Ti6Si2B (space group P-62m) was studied in r²SCAN, where its smallest principal value of the plasma frequency tensor equals 1.86 eV, its ħω_p (largest principal component) equals 4.46 eV, its vF (rms) equals 3.18 10⁵ m/s, its resistivity–mean free path product equals 17.6 10⁻¹⁶ Ω m², its resistivity times electron mean free path along the axis where the product is smallest equals 8.0 10⁻¹⁶ Ω m² and its product of bulk resistivity and mean free path along the least favourable axis equals 44.1 10⁻¹⁶ Ω m².
Within r²SCAN, Ag3O (space group P-31m) is found to have a smallest principal value of the plasma frequency tensor of 1.59 eV, a ħω_p (largest principal component) of 2.04 eV, a vF (rms) of 3.52 10⁵ m/s, a resistivity–mean free path product of 63.1 10⁻¹⁶ Ω m², a resistivity times electron mean free path along the axis where the product is smallest of 52.1 10⁻¹⁶ Ω m² and a product of bulk resistivity and mean free path along the least favourable axis of 70.5 10⁻¹⁶ Ω m².
Y3H2S2 (space group R-3m) was studied in r²SCAN, where its smallest principal value of the plasma frequency tensor equals 3.82 eV, its ħω_p (largest principal component) equals 5.45 eV, its vF (rms) equals 6.62 10⁵ m/s, its resistivity–mean free path product equals 17.9 10⁻¹⁶ Ω m², its resistivity times electron mean free path along the axis where the product is smallest equals 12.1 10⁻¹⁶ Ω m² and its product of bulk resistivity and mean free path along the least favourable axis equals 23.6 10⁻¹⁶ Ω m².
CaAu (space group Pm-3m) was studied in r²SCAN, where its smallest principal value of the plasma frequency tensor equals 7.09 eV, its ħω_p (largest principal component) equals 7.09 eV, its vF (rms) equals 8.38 10⁵ m/s, its resistivity–mean free path product equals 8.9 10⁻¹⁶ Ω m², its resistivity times electron mean free path along the axis where the product is smallest equals 8.9 10⁻¹⁶ Ω m² and its product of bulk resistivity and mean free path along the least favourable axis equals 8.9 10⁻¹⁶ Ω m².
Within GGA-PBEsol, BiWO3 (space group Pm-3m) is found to have a smallest principal value of the plasma frequency tensor of 5.55 eV, a ħω_p (largest principal component) of 5.55 eV, a vF (rms) of 4.88 10⁵ m/s, a resistivity–mean free path product of 8.5 10⁻¹⁶ Ω m², a resistivity times electron mean free path along the axis where the product is smallest of 8.5 10⁻¹⁶ Ω m² and a product of bulk resistivity and mean free path along the least favourable axis of 8.5 10⁻¹⁶ Ω m².
InTi4N3 (space group P6_3/mmc) was studied in GGA-PBEsol, where its smallest principal value of the plasma frequency tensor equals 1.66 eV, its ħω_p (largest principal component) equals 1.87 eV, its vF (rms) equals 2.34 10⁵ m/s, its resistivity–mean free path product equals 43.7 10⁻¹⁶ Ω m², its resistivity times electron mean free path along the axis where the product is smallest equals 36.3 10⁻¹⁶ Ω m² and its product of bulk resistivity and mean free path along the least favourable axis equals 48.7 10⁻¹⁶ Ω m².
CaRhP (space group Pnma) was studied in r²SCAN, where its smallest principal value of the plasma frequency tensor equals 1.88 eV, its ħω_p (largest principal component) equals 3.67 eV, its vF (rms) equals 3.88 10⁵ m/s, its resistivity–mean free path product equals 20.7 10⁻¹⁶ Ω m², its resistivity times electron mean free path along the axis where the product is smallest equals 14.1 10⁻¹⁶ Ω m² and its product of bulk resistivity and mean free path along the least favourable axis equals 42.3 10⁻¹⁶ Ω m².
NaSrNi2N2 (space group P4/mmm) was studied in r²SCAN, where its smallest principal value of the plasma frequency tensor equals 1.23 eV, its ħω_p (largest principal component) equals 8.30 eV, its vF (rms) equals 6.55 10⁵ m/s, its resistivity–mean free path product equals 13.4 10⁻¹⁶ Ω m², its resistivity times electron mean free path along the axis where the product is smallest equals 4.7 10⁻¹⁶ Ω m² and its product of bulk resistivity and mean free path along the least favourable axis equals 211.9 10⁻¹⁶ Ω m².
Within GGA-PBEsol, Th2Al2C3 (space group C2/m) is found to have a smallest principal value of the plasma frequency tensor of 1.77 eV, a ħω_p (largest principal component) of 2.59 eV, a vF (rms) of 3.37 10⁵ m/s, a resistivity–mean free path product of 39.5 10⁻¹⁶ Ω m², a resistivity times electron mean free path along the axis where the product is smallest of 28.1 10⁻¹⁶ Ω m² and a product of bulk resistivity and mean free path along the least favourable axis of 61.7 10⁻¹⁶ Ω m².
LaBeSiH (space group P4/nmm) was studied in r²SCAN, where its smallest principal value of the plasma frequency tensor equals 2.40 eV, its ħω_p (largest principal component) equals 2.64 eV, its vF (rms) equals 4.83 10⁵ m/s, its resistivity–mean free path product equals 39.2 10⁻¹⁶ Ω m², its resistivity times electron mean free path along the axis where the product is smallest equals 35.3 10⁻¹⁶ Ω m² and its product of bulk resistivity and mean free path along the least favourable axis equals 50.6 10⁻¹⁶ Ω m².
Within r²SCAN, Sc4Se4S (space group I4/m) is found to have a smallest principal value of the plasma frequency tensor of 3.36 eV, a ħω_p (largest principal component) of 4.03 eV, a vF (rms) of 4.88 10⁵ m/s, a resistivity–mean free path product of 19.2 10⁻¹⁶ Ω m², a resistivity times electron mean free path along the axis where the product is smallest of 16.6 10⁻¹⁶ Ω m² and a product of bulk resistivity and mean free path along the least favourable axis of 20.9 10⁻¹⁶ Ω m².
Sc3Ru3SiAs2 (space group P-62m) was studied in r²SCAN, where its smallest principal value of the plasma frequency tensor equals 1.06 eV, its ħω_p (largest principal component) equals 6.29 eV, its vF (rms) equals 5.83 10⁵ m/s, its resistivity–mean free path product equals 21.5 10⁻¹⁶ Ω m², its resistivity times electron mean free path along the axis where the product is smallest equals 7.8 10⁻¹⁶ Ω m² and its product of bulk resistivity and mean free path along the least favourable axis equals 173.5 10⁻¹⁶ Ω m².